First-principles data

rhombohedral W2MoN3 [R32], R32-ordered, unlike-pair fraction 42% by MACE-MPA-0 (machine-learned potential) → energy relative to the R32 order with 67% unlike pairs -2.621 meV/atom
rhombohedral VW2N3 [R32], R32-ordered, unlike-pair fraction 42% by PET-OMAD-S (machine-learned potential) → energy relative to the R32 order with 67% unlike pairs 10.56 meV/atom